GW (G₀W₀@PBE) gives zinc blende ZnSe [F4̄3m] (+2% biaxial strain in the (111) plane) a calculated band gap of 1.87 eV. When unstrained ZnSe (F-43m) is measured, the band gap is 2.69 eV (bulk, UV-Vis absorption).